- lutetium copper oxide (LuCuO2) in No. 194, (10-10) facet, CuO2-terminated, with 2 Lu beneath: r2SCAN meta-GGA Δz of surface Cu (positive away from the slab center) -0.14 Å, Δz of surface O (positive away from the slab center) -0.11 Å
- strontium tantalum oxide (Sr5Ta4O15) in No. 165, (0001) facet, Sr-terminated, with 3 O beneath: r2SCAN meta-GGA Δz of surface Sr (positive away from the slab center) -0.37 Å
- rubidium gold selenide (RbAuSe) in No. 63, (010) facet, Se-terminated, with Rb beneath: r²SCAN+rVV10 Δz of surface Se (positive away from the slab center) 0.01 Å
- EuCuOSe(100) surface in No. 129, EuCuOSe-terminated, with EuCuOSe beneath: r2SCAN meta-GGA Δz of surface Eu (positive away from the slab center) -0.14 Å, Δz of surface Cu (positive away from the slab center) -0.55 Å, Δz of surface O (positive away from the slab center) 0.12 Å, Δz of surface Se (positive away from the slab center) 0.09 Å